Simulation summary

r2SCAN-L predicts that a substitutional Sc impurity (site 2 of 2) in 4H-Ag (space group P63/mmc, hexagonal) (on 1 of 36 sublattice sites) (remark: doubtful: the k-mesh, or the interpolation on it, may be too coarse) has a N(E) within ~0.4 eV of EF of 0.303 states/eV per atom.